DFT results

When Ce$_2$Pt$_5$RhB$_2$ (space group I4/mmm) is calculated with PBEsol (remark: doubtful: the cell and its end members may not have kept one structure), the enthalpy of mixing ΔH$_{mix}$ from the Pm$\bar{3}$m end members CeRh$_3$B and CePt$_3$B is 10.87 meV atom⁻¹.